Computed values

Q: What does GGA-PBE give for Pb substituting for Al (next to 1 Co) in CoAg3Al6 (space group P3m1) (1 in 18)?
A: The DOS near E_F (about ±0.4 eV) is 0.301 states/eV per atom.

Q: What does AM05 give for ReNbSi (space group No. 189)?
A: The DOS near E_F (about ±0.4 eV) is 0.567 states/eV per atom.